Simulation summary

According to PBEsol, monoclinic PbLaO₂Cl (P2₁/m) has a computed smallest direct gap of 3.284 eV.
At the HISS+SOC level, the (110) surface plane of orthorhombic CdAg₂GeSe₂Te₂ (Fmm2) (film thickness 15.3 Å) shows a computed smallest direct gap of 1.758 eV.
At the PBEsol level, the (010) surface plane of monoclinic Ga₄InNAs₄ (Cm) (film thickness 7.8 Å) shows a computed smallest direct gap of 1.104 eV.
According to MS-B86bl, MgCd2Hg2Te5 (Imm2) has a computed smallest direct gap of 0.443 eV.
According to HISS, the (112̄0) surface plane of rhombohedral Zn₂HgCd₂Se₅ (R3m) (film thickness 4.2 Å) has a computed smallest direct gap of 3.030 eV.
According to HSE06, CsLiI2 (P4/nmm) has a computed smallest direct gap of 4.869 eV.
According to GAM, the (010) surface of Na3LiWO5 (P-1) (11.4 Å film) has a computed smallest direct gap of 2.872 eV.
At the PBEsol level, the (100) surface plane of tetragonal PbCa₄Te₅ (I4/mmm) (film thickness 9.0 Å) shows a computed smallest direct gap of 1.270 eV.
At the HSE06+D3(BJ) level, trigonal ThLi₂Br₆ (P3̄1m) shows a computed smallest direct gap of 5.461 eV.
At the HISS level, a (100) slab of BiCdBaF (about 9 Å thick, orientation given in the ordered crystal's axes, with antimony in place of the outermost bismuth) shows a computed smallest direct gap of 1.283 eV.
According to PBEsol, the (100) surface of Cd5SSe4 (I-4m2) (6.4 Å film) has a computed smallest direct gap of 1.471 eV.
According to HSE12s, a 2D sheet of hexagonal YFBr₂ (P6₃/mmc) (N = 3 layers) has a computed smallest direct gap of 5.284 eV.
According to HSE06, monoclinic HgAg₂SiS₃Se (Cm) has a computed smallest direct gap of 1.567 eV.
At the HSE06 level, the (112̄0) surface plane of rhombohedral LaCsTe₂ (R3̄m) (film thickness 9.4 Å) shows a computed smallest direct gap of 2.404 eV.
According to HSE06, the (001) surface plane of monoclinic ThNa₂K₂O₄ (C2/m) (film thickness 21.3 Å) has a computed smallest direct gap of 2.656 eV.
According to HSEsol, the (100) surface plane of orthorhombic Zn₄MgS₄Se (Imm2) (film thickness 3.9 Å) has a computed smallest direct gap of 3.671 eV.
According to HISS+SOC, tetragonal Rb₄CsBr₅ (I4/mmm) has a computed smallest direct gap of 5.669 eV.
At the GW (G0W0@r²SCAN) level, the (001) surface of NaBH4 (P42/nmc) (11.6 Å film) (remark: doubtful) shows a computed smallest direct gap of 9.256 eV.
At the HSE06 level, the (112̄0) surface plane of rhombohedral Ga₂In₃As₄Sb (R3m) (film thickness 4.2 Å) shows a computed smallest direct gap of 2.221 eV.
According to MGGAC, a 2D sheet of tetragonal PbFAt (P4/nmm) (1L nanosheet) has a computed smallest direct gap of 2.953 eV.
According to sX-LDA, the (112̄0) surface plane of rhombohedral CsHSe (R3m) (film thickness 11.2 Å) has a computed smallest direct gap of 3.225 eV.
At the GW (G0W0@r²SCAN) level, the (11-20) surface of LiSnBr3 (R3c) (7.2 Å film) shows a computed smallest direct gap of 5.396 eV.
According to GW (G0W0@r²SCAN), a 2D sheet of monoclinic ZrSnBr₆ (C2/m) (1L nanosheet) has a computed smallest direct gap of 3.983 eV.
At the SCAN level, the (100) surface plane of monoclinic B₅P₂AsSb₂ (C2) (film thickness 15.3 Å) shows a computed smallest direct gap of 0.451 eV.
According to HSE06, a (010) slab of SiS₂ (≈12 Å thick, S → O substitution at the outermost S sites) has a computed smallest direct gap of 4.279 eV.
At the HISS level, the (010) surface plane of monoclinic Pb₄SSe₃ (C2/m) (film thickness 10.7 Å) shows a computed smallest direct gap of 0.967 eV.
According to r2SCAN, a (100) slab of CuKO₂ (≈9 Å thick, K → Rb substitution at the outermost K sites) has a computed smallest direct gap of 1.200 eV.
At the MS0 level, the (010) surface of Sc3InGaN5 (Imm2) (4.5 Å film) shows a computed smallest direct gap of 1.553 eV.
At the MS0 level, the (110) surface of Rb2TeSe2 (Cmc21) (12.7 Å film) shows a computed smallest direct gap of 1.573 eV.
At the HSE12s level, the (101) surface plane of tetragonal AcOBr (P4/nmm) (film thickness 11.1 Å) shows a computed smallest direct gap of 4.054 eV.
According to vdW-DF, a 2D sheet of rhombohedral GaIn₇Se₈ (R3m) (N = 2 layers) has a computed smallest direct gap of 0.802 eV.
At the PBEsol level, the (010) surface of Cs2ZnSi (Cmcm) (15.5 Å film) (remark: doubtful: the gap is so narrow that the bands may be crossed or inverted) shows a computed smallest direct gap of 0.042 eV.